Calculated properties

formula  space group  case  functional  remark  result
bare Rh(111)  -  W atom (in F5W; bonded to 5 F, and to Rh of the surface) of the adsorbed product of the step WF6 → WF5* + F*, coverage 1.01 per nm²  PBEsol ΔSCF on r2SCAN+rVV10 geometries  not checked against measurements; the product may have lower forms; less sure for a transition metal in a compound  XPS chemical shift of W 4f7/2 vs. W bonded to 6 F in WF6(g) (adsorbate-free surface work function added) -5.91 eV
orthorhombic Ta3N5  -  iron in an interstitial position (Fe(i))  DD-RSH-CAM  this charge state isn't settled  dNN(Fe–N) at q = +3 2.16 angstrom; dNN(Fe–N) at q = +2 2.24 angstrom
N-on-O substitutional defect near the amorphous HfO2/amorphous InGaZn4O7 heterointerface  -  6.5 Å deep in the a-InGaZn4O7 layer measured from interface 2, bonded to 1 Ga, 1 In and 2 Zn  HSE06  one site in one model  integrated spin density in charge state 0 1 μ_B; N–Ga bond length, the shortest bond of the N atom, in charge state 0 1.864 angstrom; IAO charge of the N atom, charge state 0 -0.93 e; Hirshfeld spin on the main spin-bearing atom, N, q = 0 0.68 μ_B
Ni3Si  No. 221  P at a vacancy trap on the Ni sublattice, 11 Ni and 1 Si around P, one Si hop giving V_Si + Si_Ni, vacancy E_f included, P uptake from PH3 with H2 evolution, removed Ni relative to its elemental phase  PBEsol on rescaled r2SCAN geometries  not checked against measurements  solution energy without ZPE correction 0.18 eV; zero-point-corrected dissolution energy (zero-point term from r²SCAN) -0.01 eV
W2C  No. 162  O at a vacancy trap on the W sublattice, O with 3 W and 1 C neighbors, incl. W vacancy formation, μ_O from H2O with H2 as product, μ_W from pure W  r2SCAN  not checked against measurements  solution energy without ZPE correction 2.02 eV; dissolution energy including zero-point vibrational energy 1.81 eV
HCHO adsorbed on Ru(0001) with a precoverage of 9.8 CO nm⁻²  -  supercell area of 1.02 nm²  rev-vdW-DF2  this method missed its lab check on clean surfaces  adsorption energy ΔE_ads (exothermic negative) -1.13 eV; coverage-induced change in adsorption energy from the clean surface (positive if weaker) 0.26 eV
β-Ga2O3  C2/m  Li on Ga's site next to Li on Ga's site, charge -1, spin 1/2, on the Ga site with 4 O at a mean 1.84 Å and the Ga site with 4 O at a mean 1.84 Å, about C2 symmetry, nucleus: Ga with 6 O at 1.92 to 2.11 Å, 4.46 Å from the atom with the most spin, mean of 2 alike  HSE06  the isotropic part lacks core polarization  Fermi contact term for ⁶⁹Ga -1.93 MHz; Ga-69 dipolar hyperfine constant A_dip (A∥ = A_iso + 2A_dip) 0.15 MHz
(111) surface of aluminum, initially bare, with 4.8 fluorine atoms added per square nanometer  -  recoil ejection of AlF from the surface, T = 0 K, supercell area 0.83 nm², one trajectory following a 9.877 eV outward normal recoil of the whole AlF species, with its Al atom 1.63 Å deeper than the topmost atom and 3 Al–F bonds to the surface  r2SCAN molecular dynamics  -  change in AlF height from 0 to 8.36 fs 0.52 angstrom; change in AlF height from 0 to 19.22 fs 1.06 angstrom; change in AlF height from 0 to 31.78 fs 1.52 angstrom; change in AlF height from 0 to 54.12 fs 2.02 angstrom; change in AlF height from 0 to 79.72 fs 2.50 angstrom
bare AlN(10-10) surface  -  ordered monolayer of the phosphonic acid C6H2F5O3P (R-PO(OH)2 → RPO3H* + H*, R = pentafluorophenyl, H* on a surface anion), 4.32 molecules per square nanometre, with 2 in the computational cell  rev-vdW-DF2  this kind of calculation missed its lab check; such tilts were far too large; protons moved, so the layer isn't quite the equation's product; the molecules pull a cation off the surface, and may etch it  average tilt of the tails away from the perpendicular to the surface 17 deg
Ge(100)-(2×1), with one SH and one H on each dimer, and every SH on the same side of the row  -  etch step (*Ge)2(*GeH)Ge(SH) + H2O(g) → (*Ge)2(*GeH)Ge(OH) + H2S(g) (H2O replacing SH), at a site where one Ge atom starts bonded to S at 2.26, Ge at 2.45, Ge at 2.46, Ge at 2.50 Å, 1.28 nm² cell  ωB97M-V//r2SCAN+rVV10 with a CCSD(T) cluster correction  not checked against measurements  binding energy of the reactant on the surface before reaction (negative if bound) -0.39 eV; ΔEr from isolated reactants to desorbed products 0.53 eV; reaction energy before product desorption, relative to the separated reactants 0.25 eV; desorption energy of the volatile product 0.28 eV
BP (F-43m) with Si on 3.12% of the B sites (1.3×10²¹ cm⁻³)  -  periodic array of neutral dopants, at the undoped r2SCAN lattice, no spin-orbit coupling  r2SCAN  the same calculation in HSE06 missed its lab check  rigid-band electron optical effective mass of the undoped host at equal carrier density 0.414 m_e; ħω_p (unscreened, undoped host in the RBA, equal electron density) 2.11 eV
amorphous In-Ga oxide (In:Ga = 2:1)  -  O atom (bonded to 2 In and 1 Ga; 3.31 Å from the defect) at interstitial H (charge -1; as H on metal; nearest metals In at 1.9 Å, In at 2.0 Å, In at 2.3 Å, Ga at 3.2 Å and In at 3.3 Å)  r2SCAN  such values missed their lab check; a learned potential made the glass; usually not the lowest form at this charge  ¹⁷O quadrupole coupling C_Q (eQV_zz/h) 4.31 MHz; electric-field-gradient (EFG) asymmetry η 0.76
low-density amorphous InGaZnO4 (4.75 g/cm³)  -  O atom (of a hydroxyl; neighbours Ga at 1.89 Å (which has 4 O), In at 2.17 Å (5 O); H at 0.977 Å; 0.98 Å from the defect) at interstitial H (charge +1; as a hydroxyl; nearest metals Ga at 2.5 Å, Ga at 2.7 Å, In at 2.8 Å, Ga at 3.3 Å and Ga at 3.9 Å), broadening of 1 eV, energy axis shifted so the ZnO peak matches experiment  LAK with a full core hole on r2SCAN geometries  such values missed their lab check; a learned potential made the glass; includes a lasting rearrangement of the glass  rising-edge energy at 0.25 Mb in the O K-edge absorption spectrum 533.31 eV; center of gravity of the O K-edge absorption from 528 to 548 eV 539.45 eV; photon energy of the 1st of 3 absorption maxima at the oxygen K edge 535.9 eV; O K-edge absorption peak energy (2nd of 3 peaks) 539.0 eV; O K-edge photoabsorption peak location (no. 3 of 3) 546.6 eV
bixbyite In2O3  No. 206  titanium–nitrogen complex (Ti(In)–N(O)), charge +1, spin 1/2, on the In site with 6 O at a mean 2.19 Å, about C1 symmetry, nucleus: O with 3 In at 2.12 to 2.25 Å and 1 Ti at 2.14 Å, 2.58 Å from the atom with the most spin  DD-PBE0 on HSE06 geometries  this charge is never the stable one  isotropic ¹⁷O HFCC -32.0 MHz; axial component of the ¹⁷O hyperfine tensor, (A∥ − A_iso)/2 -16.0 MHz; CQ(¹⁷O) -2.07 MHz; Voronoi atomic spin population ρ 0.094 electrons
AlH2F adsorbed on Al-terminated D023-ZrAl3(110)  -  -  detailed balance with unit sticking on r2SCAN+rVV10//rev-vdW-DF2  the same calculation in rev-vdW-DF2 missed its lab check on binding energies  log10 k_des(200 °C) in s⁻¹ -6.9; log10 k_des(300 °C) in s⁻¹ -2.8; log10 k_des(400 °C) in s⁻¹ 0.1
β-Si3N4(0001) with surface densities of 6.0 nm⁻² for NH2 and 6.0 nm⁻² for NH  -  band of the free N-H stretch of hydrogen-bonded NH2 bonded to Si (the lower in wavenumber of 2 such; one mode per cell) at the reacting site after the step N-HfCl(NH2)2* + NH3 → N-Hf(NH2)3* + HCl (earlier: HfCl4 binds at N-H and loses Cl as HCl, then NH3 replaces the grafted group's Cl with NH2, releasing HCl (twice)), 1.5 nm² surface cell  r2SCAN+rVV10  not checked against measurements; the product may have lower forms  infrared intensity per cell for polarization perpendicular to the surface 0.2 km/mol
gas-phase ion-pair formation e⁻ + AsMe2(OiPr) → AsMe(OiPr)⁺ + CH3⁻ + e⁻  -  -  B2GP-PLYP-D3(BJ)//ωB97X-D3(BJ)  not checked against measurements  0 K thermochemical limit for the reaction 9.73 eV
amorphous Ga-Zn oxide (Ga:Zn = 2:1)  -  O atom (bonded to 2 Ga and 1 Zn; 3.13 Å from the defect) at an O vacancy (charge +2; the missing O was bonded to 2 Ga and 1 Zn; nearest metals Ga at 2.1 Å, Zn at 2.1 Å, Ga at 2.5 Å, Zn at 2.8 Å and Ga at 3.1 Å)  LAK on r2SCAN geometries  such values missed their lab check; a learned potential made the glass; includes a lasting rearrangement of the glass  ¹⁷O quadrupole coupling C_Q (eQV_zz/h) 4.82 MHz
wurtzite ZnO  P63mc  Ag on Zn's site next to Al on Zn's site, charge 0, C1 symmetry, local vibrational mode: the 4th highest of 8, mostly of atoms other than the defect's Al  r2SCAN  -  fraction of the mode's kinetic energy on one O atom 1.80 Å from the defect Al atom 0.38; fraction of the mode's kinetic energy on an O atom 1.79 Å from the defect's Al (larger fraction of 2 such atoms) 0.23; fraction of the mode's kinetic energy on an O atom 1.79 Å from the defect's Al (smaller fraction of 2 such atoms) 0.23; fraction of the mode's kinetic energy on one O atom 1.75 Å from the defect Al atom 0.07; kinetic energy distribution (KED) fraction for the Al atom in the defect 0.05
reaction of SiH(CH3)(NH2)2 with NH3 to form SiH(NH2)3 and CH4 in the gas phase  -  -  ωB97M-V//ωB97X-D3(BJ)  -  enthalpy change of the reaction at 298 K -70.0 kJ/mol; ΔG of reaction at 100 °C and 1 bar -62.2 kJ/mol; ΔG of reaction at 200 °C and 1 bar -60.1 kJ/mol; ΔG of reaction at 300 °C and 1 bar -57.9 kJ/mol; ΔG of reaction at 400 °C and 1 bar -55.8 kJ/mol
alpha-AlF3 (01-12), 5-fold coordinated site  -  reaction Al* + 3 F* + 3 iPrOH(g) → Al vacancy + Al(OiPr)3(g) + 3 HF(g) at a top Al atom (originally bonded to 5 F), 1.92 nm² supercell  rev-vdW-DF2//r2SCAN+rVV10  r2SCAN+rVV10 missed its lab check on which materials etch  overall reaction energy per atom removed 6.18 eV
ZrHfO4  No. 7  hydrogen–scandium complex (H(i)–Sc(Hf)), M_tot = 0 μ_B at q = 0, M_tot = 1 μ_B at q = -1  DD-r2SCAN + one-dimensional multiphonon theory with HSE06 coupling  one charge is never the lowest (negative U); from an extrapolated curve; such values missed their lab check badly, and real capture can be far faster  σn(T = 300 K) for direct multiphonon capture of an electron at a defect of charge 0 7.4e-15 cm²
Si3N4 on polar-face GaN  -  N dangling bond (backed by two Si and one Ga) (charge 0; spin moment 1 μB; 1.1 Å into the amorphous Si3N4 from the interface at the Ga face (0001) of GaN; nearest its centre are N at 0.0 Å, Si at 1.8 Å and Si at 1.8 Å) in a stack  PBEsol on HSE06 geometries  atoms' shifts narrowly missed their lab check; one small model of the interface  initial-state N 1s XPS shift produced by the defect at a single atomic site 2.8 Å from its center -0.04 eV; initial-state contribution to the defect-induced N 1s binding-energy shift ΔEB, averaged over 2 atoms 2.9 Å from the defect center (algebraically lower of 2 distinct shifts at that distance) -0.07 eV; defect-induced initial-state N 1s binding-energy shift for one atom 2.9 Å from the defect center (higher-valued of 2 site types at that distance) 0.00 eV; initial-state N 1s XPS shift produced by the defect at a single atomic site 3.0 Å from its center -0.03 eV; initial-state Si 2p XPS shift produced by the defect at a single atomic site 3.1 Å from its center 0.01 eV; initial-state N 1s XPS shift produced by the defect at a single atomic site 3.1 Å from its center -0.04 eV
amorphous indium gallium zinc oxide with an atomic ratio of In:Ga:Zn = 1:3:6  -  Ga atom (bonded to 4 O at 1.83 to 1.86 Å), melt-quench model no. 8, without defects  r2SCAN  such values missed their lab check; a learned potential made the glass  ⁷¹Ga quadrupole coupling C_Q (eQV_zz/h) -7.1 MHz; electric-field-gradient (EFG) asymmetry η 0.85